Computed values

BaZnO₂ (space group Cmcm), ε_biax = +2% in the (010) plane by DFT (r2SCAN) => first-shell Zn bond distance (max.) 2.025 Å, (010) out-of-plane strain -1.462 %
TlInZnSiTe₄ (space group I222), [100] axis strained uniaxially by +0.5% by hybrid DFT (HSE06) => first-shell Zn bond distance (max.) 2.696 Å, strain averaged over the two transverse directions -0.130 %